Simulation summary

HSEsol gives Mo2ReSnS8 (Pmm2) (Pmm2 order with 0% unlike pairs) a density of states within about 0.4 eV of the Fermi level of 0.057 states/eV per atom. PBEsol gives CoNiAs (F-43m) a bulk modulus of 189 GPa.